InSbO3 (R-3), sheet, 2 layers; PBEsol+D3; CBM depth below vacuum 2.29 eV
In8Al (I4/mmm, No. 139), (100) surface plane, 15.2 Å thick layer; r2SCAN; WF 4.05 eV
perovskite CsCaH3 (Pm-3m); PET-OMat-S+D3(BJ) (machine-learned potential); cell volume per atom 19.0 Å³/atom
Rb3NbSe3Te (R3m, No. 160); r2SCAN; cell parameter a 11.30 angstrom; lattice constant c 8.227 angstrom
Mg2ZrPt3 (P-3m1, No. 164); HSE06; average DOS within approximately ±0.4 eV of the Fermi level 0.396 states/eV per atom
BaIrPtS5O (P1, No. 1); r2SCAN; highest spin moment of any atom 0.310 μ_B
Hf5ScAu8 (Amm2, No. 38); r2SCAN; cell volume per atom 18.9 Å³/atom
chalcopyrite AgGaTe2, Li(Ag) defect, 1/8 substitution; r2SCAN; cell parameter a 6.368 angstrom; lattice constant c 12.08 angstrom; ⟨d⟩ from the doped site to its 4 NNs 2.753 angstrom; volume change per atom -0.291 %
cubic ZnO2, Al(Zn) defect, 1/16 substitution; r2SCAN; ΔE_sub -1.73 eV
La3Ni4Si2 (C2/m, No. 12); r2SCAN; cell parameter a 11.32 angstrom; length of lattice vector b 4.049 angstrom; lattice constant c 8.338 angstrom; density 6.645 g cm⁻³; mean NN distance 2.527 angstrom; angle between the a and c axes of the conventional cell 112.2 degrees
Zn2SeMoO7 (P2_1, No. 4), N(O) defect (site 6 of 7), 1/28 substitution; r2SCAN; theoretical largest Eg near the Fermi energy 2.385 eV; theoretical HOMO-LUMO gap 1.195 eV
zircon-type YVO4, Cd(V) defect, 1/6 substitution; PBEsol; total magnetization of the cell 3 μ_B; highest spin moment of any atom 0.537 μ_B